compound & theory & remark & result & observed \\
\hline
F-43m InAs(100) on F-43m ZnTe(100), fit 2 & r²SCAN+rVV10 with dielectric-dependent hybrid r²SCAN band edges & this method missed its lab check & conduction-band offset (InAs minus ZnTe) -2.04 eV & - \\
F-43m BeTe(110) on I-42d CuAlSe2(110) & r²SCAN+rVV10 with dielectric-dependent hybrid r²SCAN band edges & this method missed its lab check & conduction-band offset (BeTe minus CuAlSe$_{2}$) 0.62 eV & - \\
cubic CdSe(100) deposited on InP(100), fit 2 & r²SCAN+rVV10 with dielectric-dependent hybrid r²SCAN band edges & this method missed its lab check & conduction-band offset (CdSe minus InP) -0.08 eV & - \\
CuInS$_{2}$(110) deposited on GaAs(110) & HSE06 & this method missed its lab check & conduction-band offset (CuInS$_{2}$ minus GaAs) -0.62 eV & - \\
AlN(0001)B deposited on 6H SiC(0001)A, fit 3 & r²SCAN+rVV10 with HSE06 band edges & this method missed its lab check & conduction-band offset (AlN minus SiC) 0.28 eV & - \\
F-43m AlP(110) on F-43m ZnSe(110) & r²SCAN+rVV10 with HSE06 band edges & this method missed its lab check & conduction-band offset (AlP minus ZnSe) -0.27 eV & - \\
I-42d CuGaSe2(110) on F-43m GaP(110) & r²SCAN+rVV10 with dielectric-dependent hybrid r²SCAN band edges & this method missed its lab check & conduction-band offset (CuGaSe$_{2}$ minus GaP) -0.70 eV & - \\
AlP(110) deposited on Ge(110) & HSE06 & this method missed its lab check & conduction-band offset (AlP minus Ge) -0.30 eV & - \\
F-43m GaAs(110) on F-43m CdS(110) & r²SCAN+rVV10 & this method missed its lab check & conduction-band offset (GaAs minus CdS) 0.61 eV & - \\
SiC(110) [F$\bar{4}$3m] deposited on BP(110) & r²SCAN+rVV10 with HSE06 band edges & this method missed its lab check & conduction-band offset (SiC minus BP) -1.39 eV & - \\
GaAs(100) deposited on ZnSe(100), fit 2 & r²SCAN+rVV10 with HSE06 band edges & this method missed its lab check & conduction-band offset (GaAs minus ZnSe) -0.42 eV & the interface of ZnSe with GaAs: conduction band offset 0.75 eV (in size, (001) face, ZnSe on GaAs(001), Se-rich interface, photoemission) \\
F-43m ZnS(110) on F-43m GaP(110) & HSE06 & this method missed its lab check & conduction-band offset (ZnS minus GaP) 0.09 eV & - \\